## PbSnO3/K0.5Ag0.5Ta0.75Nb0.25O3 on PbSnO3(001)
a dielectric-dependent hybrid+SOC results
valence band offset ΔE_v (positive if lower in the second layer): 0.297 eV
calculated band gap of the first layer: 3.003 eV
calculated band gap of the second layer: 3.153 eV

## In0.0625Al0.9375N/Al0.875Ga0.125N on AlN(0001)
HSE06+SOC results
remark: this method failed a lab check: barrier for holes
valence band offset ΔE_v (positive if lower in the second layer): 0.136 eV

## interface of β-AlIn0.5Ga0.5O3 with β-(Al0.75In0.25)2O3 grown on β-(Al0.75In0.25)2O3(001)
a dielectric-dependent hybrid+SOC results
remark: this method failed a lab check: barrier for holes
valence band offset ΔE_v (positive if lower in the second layer): 0.309 eV

## interface of In0.75Al0.25As0.4375P0.5625 with MgS0.3125Se0.5625Te0.125 grown on InP(110)
HSE06+SOC results
valence band offset ΔE_v (positive if lower in the second layer): 1.165 eV
calculated band gap of the first layer: 1.404 eV
calculated band gap of the second layer: 3.104 eV

## interface of Zn0.9375Mg0.0625S0.6875Te0.3125 with Ge grown on Ge(110)
HSE06+SOC results
valence band offset ΔE_v (positive if lower in the second layer): -1.203 eV
calculated band gap of the first layer: 2.024 eV
calculated band gap of the second layer: 0.716 eV

## interface of InAs0.625P0.1875Sb0.1875 with HgMgSe (Hg content 31.25%) grown on GaSb(110)
HSE06+SOC results
valence band offset ΔE_v (positive if lower in the second layer): 1.148 eV
calculated band gap of the first layer: 0.267 eV
calculated band gap of the second layer: 1.771 eV

## interface of KNb0.75Sb0.25O3 with PbTiO3 grown on PbTiO3(001)
a dielectric-dependent hybrid+SOC results
valence band offset ΔE_v (positive if lower in the second layer): -1.322 eV
calculated band gap of the first layer: 3.302 eV
calculated band gap of the second layer: 2.467 eV

## Ge/MgS0.6875Se0.3125 on Ge(110)
HSE06+SOC results
valence band offset ΔE_v (positive if lower in the second layer): 2.837 eV
calculated band gap of the first layer: 0.716 eV
calculated band gap of the second layer: 3.992 eV